Computed values

| compound | symmetry | case | functional | result |
|---|---|---|---|---|
| wurtzite BeO | #186 | substitutional scandium on the beryllium site | hybrid DFT (HSE06) | distance from the Sc atom to its nearest neighbour, O (charge +1) 1.90 Å; displacement of the Sc atom from the lattice site (charge +1) 0.12 Å; distance from the Sc atom to its nearest neighbour, O (charge 0) 1.94 Å; displacement of the Sc atom from the lattice site (charge 0) 0.21 Å; distance from the Sc atom to its nearest neighbour, O (charge -1) 2.01 Å; displacement of the Sc atom from the lattice site (charge -1) 0.35 Å |
| anatase TiO2 | I41/amd | Sc on Ti's site | DFT (r2SCAN) | distance from the Sc atom to its nearest neighbour, O (charge +1) 2.00 Å; displacement of the Sc atom from the lattice site (charge +1) 0.09 Å |